DFT results

At the r2SCAN meta-GGA level, a (110)-oriented surface of Ag3Al3Cu (No. 107) (film 4.2 angstroms in thickness) (remark: doubtful) shows a density of electronic states g(E) within roughly 0.2 eV on either side of the Fermi level of 0.299 states/eV per atom.
At the DFT (PBEsol) level, a (101)-oriented surface of Hf4In5Mg (No. 123) (film 12.2 angstroms in thickness) shows a density of electronic states g(E) within roughly 0.2 eV on either side of the Fermi level of 0.749 states/eV per atom.
According to HSE06 hybrid DFT, a (110)-oriented surface of InPd8 (No. 139) (film 11.8 angstroms in thickness) has a density of electronic states g(E) within roughly 0.2 eV on either side of the Fermi level of 0.770 states/eV per atom.
According to HSE06 hybrid DFT, a (101)-oriented surface of LaNi4Si2 (No. 140) (film 5.1 angstroms in thickness) has a density of electronic states g(E) within roughly 0.2 eV on either side of the Fermi level of 0.470 states/eV per atom.
According to r2SCAN+SOC, Ba5Sr4 (I4/mmm) has a density of electronic states g(E) within roughly 0.2 eV on either side of the Fermi level of 1.294 states/eV per atom.
At the HSE06 hybrid DFT level, a (100)-oriented surface of NbPd2Pt4 (No. 12) (film 8.7 angstroms in thickness) shows a density of electronic states g(E) within roughly 0.2 eV on either side of the Fermi level of 0.514 states/eV per atom.
At the r2SCAN+rVV10+SOC level, Ca2In3 (No. 43) shows a density of electronic states g(E) within roughly 0.2 eV on either side of the Fermi level of 0.419 states/eV per atom.
According to r2SCAN meta-GGA, the (10-10) surface of SrAu2Cu (R-3m) (10.2 Å film) has a density of electronic states g(E) within roughly 0.2 eV on either side of the Fermi level of 0.307 states/eV per atom.